{"formula": "orthorhombic titanium disilicide", "sg": "#70", "case": "niobium atoms randomly occupying titanium lattice sites, concentration 19% on the titanium sublattice, 6.2 per 100 sites overall", "xc": "DFT-PBEsol", "d_min(Nb–Nb) [Å]": 3.18, "shortest Nb–Ti distance [Å]": 3.17, "shortest Nb–Si distance [Å]": 2.56, "d_min(Ti–Ti) [Å]": 3.17, "shortest Ti–Si distance [Å]": 2.52, "d_min(Si–Si) [Å]": 2.49}